DFT results

Task: estimate the HSE06, on the structure from B3LYP, of the electrons alone, at long wavelengths result for Cu3TaSe4 [P-43m, No. 215].
Answer: refractive index n (HSE06) 2.305 and birefringence Δn calculated with HSE06 0.000

Q: What does a learned potential, harmonic, on a structure that the potential relaxed and DFT didn't give for Y2Mo3O12 [R-3c, No. 167]?
A: The MLIP-predicted lowest ω_opt(Γ) (< 0 if imaginary) is 21 cm⁻¹, the maximum phonon frequency at Γ from a machine-learned interatomic potential (no NAC) is 996 cm⁻¹, the lowest cell-doubling zone-boundary phonon frequency (MLIP, imaginary modes shown as negative) is 13 cm⁻¹, the imaginary soft-mode frequency from an ML potential (most negative value, 0 if none) is 0 cm⁻¹, the MLIP maximum phonon frequency is 1000 cm⁻¹ and the mean phonon frequency ⟨ω⟩ (MLIP) is 370 cm⁻¹.

Q: What does Boltzmann equation in r²SCAN give for PbMoO4 [P21/c, No. 14] (temperature: 300)?
A: The mean κ_lat at T = 300 K obtained by solving the phonon Boltzmann equation with r2SCAN force constants is 0.70 W/mK, the smallest eigenvalue of the κL tensor at 300 K (r2SCAN-BTE) is 0.52 W/mK, the lattice thermal conductivity anisotropy ratio κ_max/κ_min at 300 K (BTE, r2SCAN) is 1.66, the mean fractional phonon linewidth ⟨Γ/ω⟩ at T = 300 K from r²SCAN is 6.7 % and the wave-like tunneling fraction of the lattice thermal conductivity at 300 K calculated with r2SCAN is 65 %.
When PbMoO4 (I41/a) is measured, the thermal conductivity is 1.5 W/(m K) (same along a and c).

Q: What does r²SCAN give for cubic perovskite SrMnO3?
A: The ρ is 5.80 g/cm³, the energy relative to competing phases is 39 meV atom⁻¹ and the atomisation energy per atom is 5.29 eV atom⁻¹.

Task: estimate the r²SCAN result for TlMnO2 [P-1, No. 2].
Answer: ρ 6.76 g/cm³, energy relative to competing phases 15 meV atom⁻¹ and atomisation energy per atom 4.29 eV atom⁻¹

Task: estimate the r²SCAN result for Al3B8 [Fmmm, No. 69].
Answer: incompressibility 187 GPa

Task: estimate the r²SCAN result for LiMg2NTe [P4/mmm, No. 123].
Answer: ρ 4.12 g/cm³, energy relative to competing phases 131 meV atom⁻¹ and atomisation energy per atom 3.31 eV atom⁻¹

Q: What does r²SCAN give for BaMg3AgIn [P-6m2, No. 187]?
A: The theoretical bandgap energy is 0.00 eV.